Computed values

SG4 gives a neutral Au interstitial in Mg3Y3PdAuCu (space group P3) (27-atom cell, from the pure elements) (remark: doubtful: it includes the strain energy of another functional's geometry) a formation energy of -0.06 eV.
hybrid DFT (HSE06) gives a neutral bromine vacancy (VBr) (next to 3 Fr and 3 Rb) in FrRb<sub>2</sub>Br<sub>3</sub> (space group P-3m1) (24-atom cell, chemical potentials of the pure elements) (remark: doubtful: it includes the strain energy of another functional's geometry) a formation energy of 4.17 eV.
hybrid DFT (HSE06) predicts that a neutral selenium vacancy (VSe) (6-fold site) in Sc<sub>6</sub>ZrSe<sub>8</sub> (space group I4/mmm) (30-atom cell, chemical potentials of the pure elements) (remark: doubtful: it includes the strain energy of another functional's geometry) has a formation energy of 3.87 eV.
hybrid DFT (HSE06) predicts that a neutral Zr vacancy in ZrAuZn4 (space group P6/mmm) (36-atom cell, from the pure elements) (remark: doubtful: it includes the strain energy of another functional's geometry) has a formation energy of 2.11 eV.
DFT (PBEsol) gives a neutral nickel antisite on the arsenic site (NiAs) (next to 3 Co and 6 Ni) in CoNiAs (space group P-62m) (27-atom cell, chemical potentials of the pure elements) a formation energy of 2.45 eV.
hybrid DFT (HSE06) gives a neutral antimony vacancy (VSb) (4-fold site) in Ba<sub>2</sub>ScPd<sub>4</sub>Sb<sub>3</sub> (space group P-4m2) (30-atom cell, chemical potentials of the pure elements) (remark: doubtful: it includes the strain energy of another functional's geometry) a formation energy of 4.00 eV.
r2SCAN+rVV10 gives a neutral sulfur antisite on the tellurium site (STe) (next to 6 Bi) in Ge<sub>2</sub>Bi<sub>2</sub>S<sub>2</sub>Te<sub>3</sub> (space group R3m) (36-atom cell, chemical potentials of the pure elements) a formation energy of -0.41 eV.
DFT (LDA) predicts that a neutral carbon vacancy (Vac<sub>C</sub>) (site 1 of 3) in monoclinic V<sub>6</sub>C<sub>5</sub> (space group C2/m) (33-atom supercell, C-rich conditions) (remark: doubtful: it includes the strain energy of another functional's geometry) has a formation energy of 1.87 eV.
DFT (PBEsol) predicts that a neutral oxygen vacancy (VO) (site 1 of 5) in CoBiAsO<sub>5</sub> (space group P-1) (32-atom cell, chemical potentials of the pure elements) (remark: doubtful: the cell isn't fully relaxed) has a formation energy of 2.32 eV.
DFT (r2SCAN) gives a neutral zirconium vacancy (VZr) in ZrNb<sub>3</sub>C<sub>4</sub> (space group R-3m) (32-atom cell, chemical potentials of the pure elements) a formation energy of 6.41 eV.
r2SCAN+D3(BJ) gives a neutral native oxygen interstitial (O<sub>i</sub>) in VTaO<sub>4</sub> (space group P2/c) (24-atom cell, chemical potentials of the pure elements) a formation energy of 1.04 eV.
DFT (r2SCAN) gives a neutral barium vacancy (VBa) (next to 3 Ag and 2 Pt) in Ba<sub>4</sub>PtAg<sub>2</sub> (space group P-1) (35-atom cell, chemical potentials of the pure elements) a formation energy of 2.21 eV.